a Ge dangling bond (backed by three Ge) with added Cl near the interface of SiO2 on Ge(001), 1.0 Å into the Ge from interface 2
functional: HSE06
remark: one site in one model
total spin magnetic moment (q = 0): 0.00 Bohr magnetons
Cl–Ge bond length, the shortest bond of the Cl atom, in charge state 0: 2.148 angstrom
IAO charge on the chlorine atom (q = 0): -0.22 e

gaseous SiH2Et2, name: diethylsilane
functional: binary-encounter-Bethe (BEB) theory on G0W0 levels//ωB97X-D3(BJ)
remark: not checked against measurements
electron energy E_max at peak ionization cross section: 68 eV

Si(001)-(2×1) with no spectator adsorbates around the reaction site, reaction GeH2C4H9* → GeH2* + H* + CH2C(CH3)2(g) (β-hydride elimination; the group's β H atom goes to a surface Si atom that is three or more bonds from its site) at the two atoms of one dimer (Si-GeH2C4H9 and Si-H), 2.36 nm² slab cell
functional: RPBE//r2SCAN+rVV10
remark: not checked against measurements; a lower path may exist; the saddle covers only part of the step
energy barrier from a local minimum to a saddle point, largest along the path: 1.17 eV

β-Si3N4 in P6_3/m, C_Si–Ti_Si, global-minimum configuration found for each charge state
functional: DD-r2SCAN
remark: the supercell may bias an open shell's anisotropy; not checked against measurements
change in formation energy per unit tensile biaxial strain in the (001) plane for charge state +1 with the Fermi level at the valence band maximum: -156 meV/%
dE_f/dε for uniaxial stress ∥ [100] (ε > 0 in tension, q = +1, E_F = E_VBM, min. over orientations): -152 meV/%
maximum strain derivative of the defect formation energy over orientations, uniaxial tension along [100], charge state +1, Fermi level at the VBM: 89 meV/%

MoC in P-6m2, Ni diffusion via vacancies, substitutional on the C site, paired with V_C
functional: optB86b-vdW on r2SCAN geometries
remark: the same calculation in r2SCAN missed its lab check
Q at fixed vacancy concentration: 1.59 eV

La atom inserted into amorphous Ni60Nb40, relaxed from the largest voids, site-averaged
functional: r2SCAN
remark: not checked against measurements; a learned potential made the glass; other atoms move most in some hops
transition-state solution energy for the easiest hop, relative to bulk lanthanum: 3.69 eV

interstitial indium near the interface between amorphous HfO2 and the underlying amorphous In3GaZn2O8, in a-HfO2, 0.5 Å from interface 1, nearest neighbours 5 O (q = +3) and 5 O + 1 Zn (q = +1)
functional: r2SCAN
remark: one site in one model; a metastable level in HSE06; includes a wider rearrangement of the stack; the defect moves or rebonds away from this site; not converged with the cell's size; the same calculation in HSE06 missed its lab check
(+2/+1) charge transition level above the VBM of amorphous In3GaZn2O8: 0.65 eV

product complex of the gas-phase ligand exchange Co(Me-amd)2 + AlH3 → CoH(Me-amd) + AlH2(Me-amd), quartet; Me-amd: N,N'-dimethylacetamidinate
functional: ωB97X-D3(BJ)
molar entropy at 298 K and 1 bar referenced to the isolated reactants: -189.2 J/(mol K)
Co–Al distance for the extra bond between the two reactants: 2.66 angstrom
Mayer bond order for the additional inter-reactant Co-Al bond: 0.23
Co–H distance for the extra bond between the two reactants: 1.75 angstrom
Mayer bond order for the additional inter-reactant Co-H bond: 0.35
N–Al distance for the extra bond between the two reactants: 1.89 angstrom